First-principles data

low-density a-InGaZnO4 (ρ = 4.75 g/cm³), O atom (neighbours Zn at 1.89 Å (which has 3 O), In at 2.10 Å (4 O), In at 2.13 Å (5 O); 2.67 Å from the defect) at an O vacancy holding two H (charge +1; as H2; the missing O was bonded to 2 In, 1 Ga and 1 Zn; nearest metals Zn at 2.2 Å, Ga at 2.3 Å, In at 2.6 Å, In at 2.6 Å and Ga at 3.2 Å); HSE06 on r²SCAN geometries (remark: not checked against measurements; a learned potential made the glass; this form is never the stable one in HSE06); isotropic ¹⁷O hyperfine coupling -60.8 MHz; principal ¹⁷O hyperfine value (smallest in size) -49.2 MHz; principal ¹⁷O hyperfine value (middle in size) -49.6 MHz; principal ¹⁷O hyperfine value (largest in size) -83.7 MHz